DFT results

InGaZnO4 (amorphous), In atom (bonded to 5 O and 1 H; to 6 O without the defect; 2.21 Å from the defect) at an O vacancy holding two H (charge +2; as one H on metal and a hydroxyl; the missing O was bonded to 1 In and 2 Ga; nearest metals Ga at 1.9 Å, Ga at 2.1 Å, In at 2.3 Å, Zn at 2.9 Å and Zn at 3.1 Å) by r2SCAN meta-GGA (remark: such values missed their lab check, which had only other elements; a learned potential made the glass; includes a lasting rearrangement of the glass; the sign means little, as η is near 1) => quadrupole coupling C_Q of ¹¹⁵In -224 MHz, field-gradient asymmetry η 0.91